First-principles data

formula & symmetry & functional & remark & θ$_{D}$ from the mean sound velocity [K] \\
\hline
Co4Pt3Cu5 & Pmm2 & EAM (force field) & - & 281.9 \\
monoclinic Hf$_{2}$TaW$_{2}$C$_{5}$ & C2/m & PET-OMat-S (machine-learned potential) & - & 515.6 \\
monoclinic In$_{2}$Al$_{2}$SiO$_{8}$ & C2/m & SevenNet-0 (machine-learned potential) & - & 523.1 \\
cubic Pb$_{4}$TeSe$_{3}$ & Pm$\bar{3}$m & GFN1-xTB (tight binding) & - & 256.5 \\
InGaN2 & Cm & PET-OMAD-S (machine-learned potential) & - & 458.7 \\
tetragonal Y$_{2}$Sc$_{2}$InN$_{5}$ & I4/mmm & GGA-PBE & - & 633.4 \\
tetragonal Li$_{4}$PH & I4$_{1}$/a & vdW-DF2 & - & 555.7 \\
tetragonal Ga$_{2}$SbP & P$\bar{4}$m2 & PBEsol+D3 & - & 319.1 \\
Al3As2Sb & Imm2 & MACE-MPA-0 (machine-learned potential) & - & 318.2 \\
In3As2P & Cmc21 & MACE-MPA-0+D3(BJ) (machine-learned potential) & - & 239.9 \\
Pt2Pd3 & C2/m & EAM (force field) & - & 274.7 \\
Cs2PbSnI3Cl3 & Pmmm & PET-OMat-S (machine-learned potential) & - & 128.8 \\
tetragonal Cs$_{2}$Cd$_{2}$I$_{5}$Br & I4/mmm & GGA-PBEsol & - & 141.2 \\
RbKSn2O3 & R-3m & PBE+D3(BJ) & - & 245.2 \\
orthorhombic ScNbRu$_{2}$Si$_{2}$ & Pmn2$_{1}$ & PET-OMat-S (machine-learned potential) & - & 438.4 \\
TeMoO6 & P4/mmm & PET-MAD-S 1.6 (machine-learned potential) & - & 711.6 \\
monoclinic InGaSc$_{2}$O$_{6}$ & Cm & MACE-MPA-0+D3(BJ) (machine-learned potential) & - & 435.4 \\
In5P2Sb3 & Imm2 & PET-MAD-S 1.6 (machine-learned potential) & - & 222.3 \\
rhombohedral Li$_{2}$NbBiO$_{6}$ & R$\bar{3}$ & GGA-PBEsol & - & 526.3 \\
monoclinic TiSn$_{3}$S$_{4}$Se$_{4}$ & C2/m & PET-OMAD-S (machine-learned potential) & - & 245.1 \\
orthorhombic Pt$_{3}$Si$_{2}$ & Cmcm & PET-OMat-S (machine-learned potential) & - & 304.1 \\
tetragonal GeSn$_{2}$N$_{4}$ & I$\bar{4}$2d & SevenNet-l3i5 (machine-learned potential) & - & 437.0 \\
rhombohedral PbCdSSe & R3m & DFT-LDA & - & 198.3 \\
rhombohedral ScInGaAlSe$_{6}$ & R3 & PET-OMAD-S (machine-learned potential) & - & 246.0 \\
orthorhombic In$_{2}$Ga$_{2}$PAs$_{3}$ & Pmm2 & GGA-PBEsol & doubtful: the smearing may have much effect on the result & 288.6 \\
tetragonal Na$_{2}$BrCl & P4/mmm & TPSS & - & 254.4 \\
monoclinic LiSc$_{2}$NbO$_{6}$ & Pm & SevenNet-0 (machine-learned potential) & - & 389.1 \\
orthorhombic TaWMo$_{2}$Si$_{8}$ & Cmm2 & GGA-PBEsol & - & 629.0 \\
monoclinic InGa$_{3}$As$_{2}$Sb$_{2}$ & Cm & GGA-PBEsol & doubtful & 261.5 \\
hexagonal MgCdZnTe$_{3}$ & P6$_{3}$mc & GGA-PBEsol & - & 179.4 \\
trigonal Ag$_{8}$OF$_{3}$ & P$\bar{3}$m1 & SevenNet-l3i5 (machine-learned potential) & - & 202.2 \\
tetragonal Sn$_{2}$AsP & P4/mmm & PET-OMAD-S (machine-learned potential) & - & 281.0 \\